{"formula": "Ag6Br5Cl", "sg": "No. 156", "xc": "r2SCAN+rVV10", "average Ag Bader charge [e]": 0.46, "average Br Bader charge [e]": -0.44, "average Cl Bader charge [e]": -0.56}
{"formula": "PdCuSe2", "sg": "No. 53", "xc": "r2SCAN meta-GGA", "average Cu Bader charge [e]": 0.51, "average Pd Bader charge [e]": 0.17, "average Se Bader charge [e]": -0.34}
{"formula": "Ba2YOsO6", "sg": "Fm-3m", "xc": "r2SCAN meta-GGA", "average Ba Bader charge [e]": 1.58, "average Y Bader charge [e]": 2.19, "average Os Bader charge [e]": 2.35, "average O Bader charge [e]": -1.28}
{"formula": "Ag5CeRa2S6", "sg": "No. 12", "xc": "r2SCAN meta-GGA", "average Ag Bader charge [e]": 0.33, "average Ra Bader charge [e]": 1.53, "average Ce Bader charge [e]": 1.86, "average S Bader charge [e]": -1.09}
{"formula": "NbTiLaO6", "sg": "No. 5", "xc": "r2SCAN meta-GGA", "average La Bader charge [e]": 2.29, "average Ti Bader charge [e]": 2.33, "average Nb Bader charge [e]": 2.84, "average O Bader charge [e]": -1.24}
{"formula": "GaZnCe", "sg": "No. 194", "xc": "r2SCAN meta-GGA", "average Ce Bader charge [e]": 1.36, "average Zn Bader charge [e]": -0.45, "average Ga Bader charge [e]": -0.92}
{"formula": "C12H12BrNO5", "sg": "No. 4", "xc": "r2SCAN+rVV10", "average C Bader charge [e]": 0.23, "average H Bader charge [e]": 0.12, "average O Bader charge [e]": -0.90, "average N Bader charge [e]": 0.36, "average Br Bader charge [e]": -0.04}
{"formula": "Ti3Fe5B2", "sg": "P4/mbm", "xc": "r2SCAN meta-GGA", "average Ti Bader charge [e]": 1.37, "average Fe Bader charge [e]": -0.51, "average B Bader charge [e]": -0.77}